Simulation summary

Randomly placed S atoms on Mo sites in Mo (space group Im-3m) (3.0 per 100 lattice sites) was studied in LDA on PBEsol geometries, where its g(EF), electronic density of states per atom at the Fermi level equals 0.62 states/(eV atom).

A free-standing 0.71 nm thick (001) film of Ru2Al3 (space group I4/mmm) (5 atomic layers, both faces Al-terminated and cut 1.26 Å above the next Ru layer) was studied in DFT (r2SCAN), where its g(EF), electronic density of states per atom at the Fermi level equals 0.185 states/(eV atom).

Argon atoms randomly occupying cobalt lattice sites in cobalt disilicide (space group Fm-3m) (2.9 per 100 lattice sites, or 9% of the Co sites) was studied in r2SCAN on PBEsol geometries (remark: many defects may have changed form on relaxing), where its g(EF), electronic density of states per atom at the Fermi level equals 0.24 states/(eV atom).

A free-standing 1.19 nm thick (111) film of Au (space group Fm-3m) (5 atomic layers, with 6.8 Cl atoms/nm² adsorbed in an ordered layer on the top face) was studied in DFT (r2SCAN), where its Fermi-level DOS normalized per conductor atom equals 0.362 states/(eV atom).

Within r2SCAN on PBEsol geometries, zirconium atoms randomly occupying titanium lattice sites in titanium disilicide (space group Fddd) (6.2 per 100 lattice sites, or 19% of the Ti sites) is found to have a g(EF), electronic density of states per atom at the Fermi level of 0.35 states/(eV atom).

Within r2SCAN on PBEsol geometries, iridium atoms randomly occupying tantalum lattice sites in tantalum (space group Im-3m) (12.0 per 100 lattice sites) is found to have a g(EF), electronic density of states per atom at the Fermi level of 0.80 states/(eV atom).

An isolated 0.76 nm thick (10-10) slab of Ni2Al3 (space group P-3m1) (7 atomic layers, both faces Al-terminated) was studied in DFT (r2SCAN), where its g(EF), electronic density of states per atom at the Fermi level equals 0.245 states/(eV atom).

An isolated 0.73 nm thick (001) slab of zirconium disilicide (space group Cmcm) (4 atomic layers) was studied in RPBE on rescaled r2SCAN geometries, where its g(EF), electronic density of states per atom at the Fermi level equals 0.413 states/(eV atom).

Within RPBE on rescaled r2SCAN geometries, an isolated 0.66 nm thick (112) slab of niobium phosphide (space group I41md) (6 atomic layers, unlike faces with the top one Nb-terminated, with 3.4 H atoms/nm² adsorbed in an ordered layer on the top face) is found to have a Fermi-level DOS normalized per conductor atom of 0.677 states/(eV atom).

An isolated 1.91 nm thick (110) slab of ScAl (space group Pm-3m) (8 atomic layers) was studied in DFT (r2SCAN), where its g(EF), electronic density of states per atom at the Fermi level equals 0.493 states/(eV atom).

Within r2SCAN on PBEsol geometries, a random distribution of interstitial boron in scandium trialuminide (space group Pm-3m) (2.9 per 100 lattice sites) is found to have a g(EF), electronic density of states per atom at the Fermi level of 0.30 states/(eV atom).

Within r2SCAN on PBEsol geometries, sulfur atoms randomly occupying nitrogen lattice sites in titanium nitride (space group Fm-3m) (2.9 per 100 lattice sites, or 6% of the N sites) is found to have a g(EF), electronic density of states per atom at the Fermi level of 0.40 states/(eV atom).

Within PBEsol on rescaled r2SCAN geometries, an isolated 3.05 nm thick (10-10) slab of tantalum nitride (space group P-6m2) (24 atomic layers, unlike faces with the top one Ta-terminated) is found to have a g(EF), electronic density of states per atom at the Fermi level of 0.171 states/(eV atom).

Within r2SCAN on PBEsol geometries, amorphous Ti45Si30C25 (melt-quenched) (remark: some light atoms bonded to each other; a learned potential made the glass) is found to have a total DOS per atom at the Fermi energy of 0.48 states/(eV atom).

An isolated 1.19 nm thick (101) slab of molybdenum disilicide (space group I4/mmm) (12 atomic layers, both faces Si-terminated and cut 0.99 Å above the next Mo layer, with 7.4 Cl atoms/nm² adsorbed in an ordered layer on the top face) was studied in PBEsol on rescaled r2SCAN geometries, where its Fermi-level DOS normalized per conductor atom equals 0.249 states/(eV atom).

Within DFT (r2SCAN), a free-standing 0.39 nm thick (111) film of TaC (space group Fm-3m) (3 atomic layers, both faces Ta-terminated) is found to have a g(EF), electronic density of states per atom at the Fermi level of 0.736 states/(eV atom).

Within PBEsol on rescaled r2SCAN geometries, a free-standing 1.28 nm thick (0001) film of WC (space group P-6m2) (9 atomic layers, both faces W-terminated, with 6.8 O atoms/nm² adsorbed in an ordered layer on the top face) is found to have a Fermi-level DOS normalized per conductor atom of 0.181 states/(eV atom).

Within r2SCAN on PBEsol geometries, antimony atoms randomly occupying copper lattice sites in copper (space group Fm-3m) (12.0 per 100 lattice sites) (remark: the lattice partly rebuilt itself on relaxing; a cell changed shape, which a film might not allow) is found to have a g(EF), electronic density of states per atom at the Fermi level of 0.28 states/(eV atom).

Site-exchange disorder in titanium monosilicide (space group Pnma) (long-range order parameter 0.50, where 1 is ordered and 0 random, begun with parallel moments) was studied in LDA on PBEsol geometries (remark: the lattice partly rebuilt itself on relaxing; a cell changed shape, which a film might not allow; relaxed without spin), where its g(EF), electronic density of states per atom at the Fermi level equals 0.71 states/(eV atom) and its energy per atom relative to the perfect crystal equals 0.372 eV/atom.

Within r2SCAN on PBEsol geometries, the amorphous phase of Ta36Si24C40 (melt-quenched) (remark: some light atoms bonded to each other; a learned potential made the glass) is found to have a total DOS per atom at the Fermi energy of 0.30 states/(eV atom).

Within PBEsol + non-self-consistent spin-orbit coupling on rescaled r2SCAN geometries, an isolated 0.93 nm thick (010) slab of rhodium silicide (space group Pnma) (6 atomic layers) is found to have a g(EF), electronic density of states per atom at the Fermi level of 0.365 states/(eV atom).

A free-standing 0.84 nm thick (11-20) film of Pd2Al3 (space group P-3m1) (4 atomic layers) was studied in DFT (r2SCAN), where its g(EF), electronic density of states per atom at the Fermi level equals 0.353 states/(eV atom).

Within DFT (r2SCAN), an isolated [100] wire in vacuum, 0.83 nm in diameter, of purple plague (space group Fm-3m) (18 atoms per repeat, as Al12Au6) is found to have a g(EF), electronic density of states per atom at the Fermi level of 0.361 states/(eV atom).

Within LDA on PBEsol geometries, randomly placed Ge atoms on Al sites in CuAl2 (space group I4/mcm) (2.9 per 100 lattice sites, or 4% of the Al sites) is found to have a g(EF), electronic density of states per atom at the Fermi level of 0.32 states/(eV atom).

Within RPBE on rescaled r2SCAN geometries, a free-standing 2.93 nm thick (001) film of TaAs (space group I41md) (20 atomic layers, unlike faces with the top one Ta-terminated) is found to have a g(EF), electronic density of states per atom at the Fermi level of 0.277 states/(eV atom).

Randomly placed Mo atoms on Rh sites in Rh (space group Fm-3m) (12.0 per 100 lattice sites) was studied in DFT-PBEsol, where its g(EF), electronic density of states per atom at the Fermi level equals 1.1 states/(eV atom).

An isolated 0.49 nm thick (0001) slab of ditantalum nitride (space group P-3m1) (3 atomic layers, both faces Ta-terminated and cut 1.26 Å above the next N layer) was studied in PBEsol + non-self-consistent spin-orbit coupling on rescaled r2SCAN geometries, where its g(EF), electronic density of states per atom at the Fermi level equals 0.467 states/(eV atom).

A free-standing 0.65 nm thick (0001) film of Os (space group P63/mmc) (3 atomic layers, with 7.7 N atoms/nm² adsorbed in an ordered layer on the top face) was studied in DFT (r2SCAN), where its Fermi-level DOS normalized per conductor atom equals 0.842 states/(eV atom).

An isolated 1.27 nm thick (110) slab of zirconium trialuminide (space group I4/mmm) (D023 structure, 9 atomic layers, both faces Al-terminated) was studied in PBEsol on rescaled r2SCAN geometries, where its g(EF), electronic density of states per atom at the Fermi level equals 0.290 states/(eV atom).

Within DFT-PBEsol, randomly placed Mo atoms on Zr sites in ZrN (space group Fm-3m) (12.0 per 100 lattice sites, or 24% of the Zr sites) is found to have a g(EF), electronic density of states per atom at the Fermi level of 0.27 states/(eV atom).

An isolated 1.11 nm thick (001) slab of Al3Hf (space group I4/mmm) (D022 structure, 5 atomic layers, both faces Al-terminated) was studied in DFT (r2SCAN), where its g(EF), electronic density of states per atom at the Fermi level equals 0.348 states/(eV atom).

Randomly placed Rh atoms on Ru sites in Ru (space group P63/mmc) (6.2 per 100 lattice sites) was studied in LDA on PBEsol geometries, where its g(EF), electronic density of states per atom at the Fermi level equals 0.91 states/(eV atom).